{"formula": "HfO2", "sg": "Pca21", "case": "V_O-Ti_Hf pair, charge -1, spin 1/2, on the O site with 4 Hf at a mean 2.18 Å, about C1 symmetry, nucleus: Ti with 6 O at 1.99 to 2.56 Å, part of the defect and with the most spin", "xc": "PBEsol on HSE06 geometries", "remark": "the electron may be partly the host's own", "∫(ρ↑ − ρ↓) dV over the atom's Voronoi cell [electrons]": 0.773}